1. MnCdAsI (P3m1): DFT (LDA) net magnetic moment μ 1.06 μB/atom
2. CoIrAl2 (P4/mmm): TPSS net magnetic moment μ 0.06 μB/atom